| formula | case | theory | remark | result |
|---|---|---|---|---|
| monoclinic (P21/c) HfO2 with La on 12.5% of the cation sites and compensating vacancies on 3.12% of the O sites | clamped to the polar phase's (001) plane at 0% biaxial strain, in its own lowest orientation, one quasi-random Hf28La4O62 cell | DFT-LDA | not checked against measurements | calculated band gap (counting any defect levels) 3.67 eV |
| planar-constrained hexagonal h-Al0.75Sc0.25N with 16.7% of the cations replaced by Ga | clamped to the wurtzite phase's (0001) plane at -1% biaxial strain, one quasi-random Al28Sc12Ga8N48 cell | DFT-LDA | the same calculation in HSE06 missed its lab check | calculated band gap (counting any defect levels) 1.78 eV |
| polar orthorhombic (Pca21) Hf0.5Zr0.5O2 with Al on 6.25% of the cation sites and compensating vacancies on 1.56% of the O sites | clamped to the polar phase's (001) plane at +2% biaxial strain, in its own lowest orientation, one quasi-random Hf15Zr15Al2O63 cell | DFT (PBEsol) | not checked against measurements | calculated band gap (counting any defect levels) 3.54 eV |
| 180° DW on (10-10) in wurtzite-type CuBr | the zigzag inversion boundary IDB*, at +3% biaxial strain across the polar axis | r2SCAN+rVV10 | not checked against measurements; small changes of the gap are unreliable | calculated band gap (of a single domain, on the supercell's k-mesh) 0.87 eV; calculated band gap (with the walls, on the supercell's k-mesh) 0.87 eV; valence band edge relative to a single domain's -0.03 eV; conduction band edge relative to a single domain's -0.03 eV |